Simulation summary

compound	symmetry	system	method	remark	result
Ba10(O2)(PO4)6	P-1	-	DFT-r2SCAN	-	volume 16.4 Å³ per atom
BaLuAuSe3	Cmcm	-	DFT-HSE06	-	calculated least direct gap 2.20 eV
full-Heusler ScPd2Sn(110)	-	-	RPBE	-	adsorption energy of C by RPBE 2.57 eV; adsorption energy of CH3 by RPBE 0.85 eV; adsorption energy of C less that of CH3 by RPBE 1.72 eV
CdCrO4	Pmn21	-	r²SCAN+U	-	net moment 0.00 μB per atom
CaFe2Ni3	P6/mmm	-	DFT-r2SCAN	-	energy of formation -0.08 eV per atom
Zr2Si3Te	Cmcm	-	r²SCAN+rVV10	-	energy of formation -0.80 eV per atom
PbGeWO5	C2/m	-	DFT-r2SCAN	-	density 6.42 g/cm³; cohesive energy 5.37 eV/atom
HgSb2O6	P-31m	-	r²SCAN+D4	-	volume 13.2 Å³ per atom
Ti15TeO32	P1	-	DFT-r2SCAN	-	net moment 0.00 μB per atom
NaCa3GeSe3	I-43m	-	DFT-HSE06	-	calculated band gap 2.14 eV
SrTh3RuS3	Pm-3m	-	r²SCAN+rVV10	-	surface energy of the lowest termination of the easiest face 0.72 J/m²; work function of the lowest termination of the easiest face 2.39 eV
La3PaO7	Cmcm	-	r²SCAN+rVV10	or more	electron mass in the heaviest direction 50 mₑ
Lu2Ni2In	Cmmm	-	DFT-r2SCAN	-	bulk modulus 92 GPa
IrSn2(110)	Fm-3m	-	DFT-r2SCAN	-	work function 4.51 eV
ZnMo2O7	P21	-	DFT-HSE06	-	calculated least direct gap 4.86 eV
Al2SeS	R3m	neutral point defect V_Al, Al-rich	DFT-r2SCAN	-	defect formation energy 2.82 eV